DFT results

Compound, Space group, System, Theory, Remark, Substitution energy [eV]
β-AgAlO2, -, "Zn-on-Al substitution, 1 in 8", r²SCAN, -, 6.03
monoclinic Ag2HgBr2I2, C2, "Zn-on-Ag substitution (site 1 of 2), 1 in 10", LDA, -, -0.15
monoclinic hafnium tantalum vanadium silicide (HfTaVSi6), P2, "Sc-on-Ta substitution, 1 in 4", r2SCAN+SOC, -, 0.67
ScAlO3 perovskite, Pnma, "Mn substituting for Al, 1 in 8", r²SCAN, -, 3.54
Ni3Ti-type TiPd3, -, "Cr-on-Ti substitution (site 1 of 2), 1 in 12", r2SCAN+rVV10, -, 1.90
tetragonal MoCuAl4 intermetallic, P4/mmm, "Mn-on-Cu substitution, 1 in 4", r2SCAN+rVV10, -, 1.21
hexagonal GeSb4Te7, -, "Se-on-Sb substitution (site 1 of 2), 1 in 16", PET-OMat-S (machine-learned potential), doubtful: it includes the strain energy of another functional's geometry, 1.02
orthorhombic Sb2Te3, Fdd2, "Pb-on-Sb substitution, 1 in 12", r2SCAN-L, doubtful: it includes the strain energy of another functional's geometry, -0.68
cubic Nb6FeSn intermetallic, Pm-3, "Zn-on-Fe substitution, 1 in 4", rev-vdW-DF2, doubtful: it includes the strain energy of another functional's geometry, -0.25
trigonal Ni2In3 intermetallic, P-3m1, "Cd-on-Ni substitution, 1 in 12", HSE06, -, 1.17
BiO2, P-1, "Ru substituting for Bi (6-fold site), 1 in 12", r²SCAN, -, -0.32
tetragonal CoAl5 intermetallic, I4/mcm, "Cu-on-Co substitution, 1 in 4", GGA-PBEsol, -, 1.28